At the PBEsol level, BaSrBi in Imm2, no. 44 (remark: doubtful) shows a polycrystalline shear modulus in the Voigt-Reuss-Hill approximation of 16.37 GPa, an aggregate Young's modulus Y (VRH) of 40.56 GPa, a Voigt-Reuss-Hill Poisson ratio ν_VRH of 0.239, a polycrystalline longitudinal elastic wave velocity vl of 2.845 km s⁻¹, a polycrystalline transverse sound velocity of 1.666 km s⁻¹ and a Debye temperature ΘD from the average sound velocity of 159.8 K.
At the SevenNet-0 (machine-learned potential) level, ThRhAl in P-62m, no. 189 shows a polycrystalline shear modulus in the Voigt-Reuss-Hill approximation of 16.91 GPa, an aggregate Young's modulus Y (VRH) of 48.46 GPa, a C11 of 133.0 GPa, a C12 of 104.2 GPa, a C13 of 115.1 GPa and a C33 of 169.2 GPa.
According to SevenNet-l3i5 (machine-learned potential), Mg2Cd2Zn2S5O in Cm, no. 8 has a polycrystalline shear modulus in the Voigt-Reuss-Hill approximation of 20.15 GPa, an aggregate Young's modulus Y (VRH) of 54.46 GPa, a frequency of the highest optical mode at Γ in the computed cell of 401.9 cm^-1 and an enthalpy of mixing ΔH_mix from the Cmc21 end members MgCdZnO3 and MgCdZnS3 of 40.16 meV/atom.
At the PET-OMat-S (machine-learned potential) level, Ti3Co3GeSi2 in P-62m, no. 189 shows a polycrystalline shear modulus in the Voigt-Reuss-Hill approximation of 86.69 GPa, an aggregate Young's modulus Y (VRH) of 222.5 GPa, a C11 of 273.1 GPa, a C12 of 104.0 GPa, a C13 of 134.1 GPa and a C33 of 248.6 GPa.
According to PET-MAD-S 1.6 (machine-learned potential), Hf4CN3 in Pm-3m has a polycrystalline shear modulus in the Voigt-Reuss-Hill approximation of 154.5 GPa, an aggregate Young's modulus Y (VRH) of 383.6 GPa, an enthalpy of mixing ΔH_mix from the Fm-3m end members HfN and HfC of -44.66 meV/atom, a Voigt-Reuss-Hill Poisson ratio ν_VRH of 0.241, a polycrystalline longitudinal elastic wave velocity vl of 5.805 km s⁻¹ and a polycrystalline transverse sound velocity of 3.389 km s⁻¹.
According to PET-MAD-S 1.6+D3(BJ) (machine-learned potential), HfTiBr5Cl3 in P1, no. 1 has a polycrystalline shear modulus in the Voigt-Reuss-Hill approximation of 7.27 GPa, an aggregate Young's modulus Y (VRH) of 18.36 GPa, a frequency of the highest optical mode at Γ in the computed cell of 430.0 cm^-1 and an enthalpy of mixing ΔH_mix from the P2 end members HfTiCl8 and HfTiBr8 of -1.396 meV/atom.
According to PET-OMat-S (machine-learned potential), VMoCo2Si2 in Pmn2_1, no. 31 has a polycrystalline shear modulus in the Voigt-Reuss-Hill approximation of 111.7 GPa and an aggregate Young's modulus Y (VRH) of 286.3 GPa.
According to SevenNet-0 (machine-learned potential), WMoGeSi3 in Amm2 has a polycrystalline shear modulus in the Voigt-Reuss-Hill approximation of 54.94 GPa and an aggregate Young's modulus Y (VRH) of 150.8 GPa.
At the r2SCAN+rVV10 level, SnSi in Imm2, no. 44 shows a polycrystalline shear modulus in the Voigt-Reuss-Hill approximation of 31.68 GPa, an aggregate Young's modulus Y (VRH) of 80.81 GPa and an alloy formation energy referenced to the I4/mmm phases of silicon and tin of 110.7 meV/atom.
At the MACE-MPA-0 (machine-learned potential) level, Co3Au in Pm-3m, no. 221 shows a polycrystalline shear modulus in the Voigt-Reuss-Hill approximation of 83.72 GPa, an aggregate Young's modulus Y (VRH) of 217.5 GPa, a frequency of the highest optical mode at Γ in the computed cell of 199.8 cm^-1, an alloy formation energy referenced to the Fm-3m phases of gold and cobalt of 181.7 meV/atom, a Voigt-Reuss-Hill Poisson ratio ν_VRH of 0.299 and a polycrystalline longitudinal elastic wave velocity vl of 4.883 km s⁻¹.
At the MACE-MPA-0+D3(BJ) (machine-learned potential) level, SrCa3O4 in C2/m shows a polycrystalline shear modulus in the Voigt-Reuss-Hill approximation of 75.08 GPa and an aggregate Young's modulus Y (VRH) of 183.1 GPa.
According to PBEsol, SnGeO4 in Cmmm, no. 65 has a polycrystalline shear modulus in the Voigt-Reuss-Hill approximation of 107.0 GPa and an aggregate Young's modulus Y (VRH) of 275.7 GPa.
At the SevenNet-l3i5 (machine-learned potential) level, Ti2PBr in P-6m2, no. 187 (remark: doubtful: it relaxed to a cell whose proportions differ from the given one's by over 8%) shows a polycrystalline shear modulus in the Voigt-Reuss-Hill approximation of 77.63 GPa, an aggregate Young's modulus Y (VRH) of 188.1 GPa, a C11 of 185.2 GPa, a C12 of 55.89 GPa, a C13 of 77.63 GPa and a C33 of 186.3 GPa.
At the PBE+D3(BJ) level, SnGeS2Se2 in Pm shows a polycrystalline shear modulus in the Voigt-Reuss-Hill approximation of 22.02 GPa, an aggregate Young's modulus Y (VRH) of 55.26 GPa and a Voigt-Reuss-Hill Poisson ratio ν_VRH of 0.255.
According to SevenNet-0 (machine-learned potential), ScCu3In2O6 in C2/m, no. 12 has a polycrystalline shear modulus in the Voigt-Reuss-Hill approximation of 29.62 GPa and an aggregate Young's modulus Y (VRH) of 82.53 GPa.
At the PET-MAD-S 1.6+D3(BJ) (machine-learned potential) level, Cd3Br5Cl in Cm, no. 8 shows a polycrystalline shear modulus in the Voigt-Reuss-Hill approximation of 10.80 GPa, an aggregate Young's modulus Y (VRH) of 27.72 GPa, a frequency of the highest optical mode at Γ in the computed cell of 200.9 cm^-1, an enthalpy of mixing ΔH_mix from the R-3m end members CdCl2 and CdBr2 of 1.839 meV/atom and a Voigt-Reuss-Hill Poisson ratio ν_VRH of 0.284.